Computed values

r2SCAN + SOC run on Mg2Al2S5 (P-3m1), electron transport finished: Seebeck coefficient at 900 K (doping 1e+18 per cm³) = -701 μV/K, Seebeck coefficient at 900 K (doping 1e+19 per cm³) = -503 μV/K, Seebeck coefficient at 900 K (doping 1e+20 per cm³) = -307 μV/K, Seebeck coefficient at 900 K (doping 1e+21 per cm³) = -123 μV/K
r2SCAN+U run on Ni5O6 (C2/m) finished: vibrational free energy (50 K) = 66 meV/atom, vibrational free energy (100 K) = 65 meV/atom, vibrational free energy (200 K) = 58 meV/atom, vibrational free energy (298 K) = 44 meV/atom, vibrational free energy (600 K) = -36 meV/atom, vibrational free energy (1000 K) = -197 meV/atom
r2SCAN run on Sr6MgRu2O12 (C2/m) finished: rms displacement along one axis at 298 K (Sr) = 0.081 Å, rms displacement along one axis at 298 K (Mg) = 0.068 Å, rms displacement along one axis at 298 K (Ru) = 0.055 Å, rms displacement along one axis at 298 K (O) = 0.091 Å
r2SCAN and r2SCAN+rVV10 run on anti-Ruddlesden-Popper Sr4Sb2O finished: electronic permittivity = 7.20, refractive index = 2.68, birefringence = 0.099, reflectance below the gap = 0.209, electronic polarisability = 34.0 Å³ per formula unit, highest polar longitudinal frequency = 348 cm-1
r2SCAN + SOC run on YBiO4 (I41/a), electrons finished: Seebeck coefficient at 300 K (doping 1e+18 per cm³) = -373 μV/K, Seebeck coefficient at 300 K (doping 1e+19 per cm³) = -186 μV/K, Seebeck coefficient at 300 K (doping 1e+20 per cm³) = -58 μV/K
r2SCAN + SOC run on selenium monosulfide (C2), electron transport finished: Seebeck coefficient at 900 K (doping 1e+18 per cm³) = -711 μV/K, Seebeck coefficient at 900 K (doping 1e+19 per cm³) = -514 μV/K, Seebeck coefficient at 900 K (doping 1e+20 per cm³) = -320 μV/K, Seebeck coefficient at 900 K (doping 1e+21 per cm³) = -148 μV/K
r2SCAN run on Y(SeO3)F (P21/m) finished: strongest infrared line = 660 cm-1, strongest infrared line's intensity = 936 km/mol, total infrared intensity = 3424 km/mol, highest polar longitudinal frequency = 905 cm-1
r2SCAN run on HfPN3 (C2/c) finished: rms displacement along one axis at 298 K (Hf) = 0.060 Å, rms displacement along one axis at 298 K (P) = 0.051 Å, rms displacement along one axis at 298 K (N) = 0.065 Å
r2SCAN+U run on CoSc2O4 (Fd-3m), for T = 600 K finished: frequency below which heat is carried in 100 nm grains (50%) = 97 cm-1, frequency below which heat is carried in 100 nm grains (90%) = 252 cm-1
HSE06 + SOC run on ZnBeTe2 (Pmn21), holes finished: highest power factor over relaxation time (with a coefficient of at least 100 microvolt per K, 300 K) = 5.3 ×10¹⁰ W/(m K² s)
r2SCAN+U+rVV10 and HSE06 run on Mn3Sb2O4I4 (Cmce) finished: highest polar longitudinal frequency = 682 cm-1
r2SCAN + SOC run on tetragonal chalcocite (copper(I) sulfide), holes (remark: The undoped crystal's own electrons and holes change the coefficient by 10 μV/K or more up to 10¹⁹ per cm³ at 900 K, and the second set's often at heavier doping and lower temperature too. Those values, of which some even have their sign reversed, hang on the gap, and on giving electrons and holes the same relaxation time. r2SCAN usually makes a gap too narrow. HSE06 gives these bands a gap of 1.73 eV) finished: highest power factor over relaxation time (300 K) = 21 ×10¹⁰ W/(m K² s), highest power factor over relaxation time (600 K) = 44 ×10¹⁰ W/(m K² s), highest power factor over relaxation time (900 K) = 57 ×10¹⁰ W/(m K² s)